In3Al4AsBi6 (R3m, No. 160), +1.6% uniaxial deformation along [0001], cell otherwise fixed by DFT-r2SCAN -> strain-induced change in total energy 2.193 meV atom⁻¹, tension-positive uniaxial stress 1.316 GPa
Cd2Hg2STe3 (P3m1, No. 156), +1% (0001) biaxial strain by rev-vdW-DF2 -> strain-induced change in total energy 1.364 meV atom⁻¹, average in-plane stress (σ_xx + σ_yy)/2 (tensile > 0) 0.648 GPa